Simulation summary

At the HSE06 level, Sc on Hf's site next to Ta on Hf's site in monoclinic HfO2 (space group P21/c) (charge -1, spin 1/2, about C1 symmetry, nucleus: O with 3 Hf at 2.13 to 2.25 Å and 1 Ta at 2.18 Å, 2.18 Å from the atom with the most spin) shows a ¹⁷O A-tensor eigenvalue of smallest magnitude of 3.93 MHz, a ¹⁷O A-tensor eigenvalue of intermediate magnitude of 5.76 MHz, a ¹⁷O HFC principal value A_ii (greatest in magnitude) of -7.93 MHz and a core contribution to the ¹⁷O Fermi contact term of 1.85 MHz.